With rev-vdW-DF2, we obtain for the reaction SiH2Cl2* → SiH2Cl* + Cl* on Si-terminated PtSi(011) (axes b < a < c) precovered with 3.8 CH3 per nm² (slab area 1.58 × 10⁻¹⁴ cm² per cell) (remark: not checked against measurements) an energy of reaction with all species adsorbed separately of -1.39 eV. Calculations on an O atom (bonded to 2 In and 2 Ga; 2.96 Å from the defect) at an O vacancy holding one H (charge -1; as H on metal; the missing O was bonded to 1 In, 1 Ga and 1 Zn; nearest metals Zn at 1.7 Å, In at 2.0 Å, Ga at 2.6 Å, Ga at 3.4 Å and Ga at 3.6 Å) in InGaZnO4 (amorphous, quench rate = 3 K/ps) with r2SCAN (remark: not checked against measurements; a learned potential made the glass; metals trap two of the electrons, and in HSE06 such forms are almost never as stable as charge +1; without the cell's charged background, about 0.2 eV higher per unit of positive charge; with the core hole its sign may differ) yield an initial-state oxygen 1s core-electron binding energy minus its mean value in the film without defects of 0.38 eV and a defect-induced initial-state shift in the O 1s binding energy of the same atom of -0.05 eV. Calculations on the reaction SiH3Cl* → SiH2Cl* + H* on Si-terminated IrSi(011) (axes b < a < c) precovered with 4.4 PF3 per nm² (slab area 1.57 × 10⁻¹⁴ cm² per cell) with harmonic transition-state theory on r2SCAN+rVV10//rev-vdW-DF2 (remark: the same calculation in rev-vdW-DF2 missed its lab check on clean surfaces' barriers) yield a log₁₀ of the forward rate constant k_f (s⁻¹) at 200 °C of 10.5, a log₁₀ of the forward rate constant k_f (s⁻¹) at 300 °C of 10.5, a log₁₀ of the forward rate constant k_f (s⁻¹) at 400 °C of 10.6 and a log10 of the reverse rate constant in s⁻¹ at 300 °C, per site at unit coverages of 3.6. Calculations on the etch step (*Cl)2(*O)TiCl2 → the surface without it + TiCl4(g) (TiCl4 leaving; once the site has reacted with 4 HCl) on bare anatase TiO2 (001) slab (periodic surface cell, 1.28 nm² in area) with rev-vdW-DF2//r2SCAN+rVV10 (remark: not checked against measurements; it's only for a move to another site; other bonds change too; the saddle may be that of another motion; the surface is metastable, as it has a lower form) yield an E_a,overall (largest rise from any state to a later one, incl. desorption) of 1.64 eV. With BEEF-vdW on rev-vdW-DF2 geometries, we obtain for an ordered monolayer of the thiol C11H22S (R-SH → RS* + ½ H2, R = undec-10-enyl) on clean Ta(110) (3.72 molecules/nm², 2 per cell) (remark: this kind of calculation missed its lab check; such changes were mostly too negative) a ΔΦ of -1.81 eV. With rev-vdW-DF2, we obtain for CH2C(CH)O(ads) → CH2C(C)O(ads) + H(ads) on Al/Cu-terminated η2-CuAl(001) in the b < c < a axis setting a d(C–H) at the transition state for the bond being cleaved of 1.98 angstrom, a TS imaginary mode frequency with a frozen slab (absolute value) of 661 1/cm, a Bader charge on the adsorbate in the transition state (net) of -2.32 e and a zero-point energy correction to the forward activation energy of -0.15 eV. Calculations on an Ag-for-Hf substitution in zircon-type HfSiO4 with DD-RSH-CAM yield a shortest Ag–O separation, defect charge -3 of 2.29 angstrom and a magnitude of the Ag displacement from its lattice site for defect charge -3 of 0.00 angstrom. With DD-r2SCAN, we obtain for a Cl-for-C substitution complexed with a Ga-for-Si substitution in 4H-SiC (space group P6_3mc) (most stable configuration of each charge state) (remark: not checked against measurements) a lowest principal value of the force dipole tensor at defect charge q = +1, Fermi level at the top of the valence band (positive when it dilates the crystal) of 14.5 eV, an elastic dipole P_mid (intermediate eigenvalue, positive for outward expansion of the crystal), charge +1, E_F = VBM of 23.5 eV and a P_max(q = +1, E_F = E_VBM), largest eigenvalue of the elastic dipole tensor (positive = expansion) of 26.2 eV.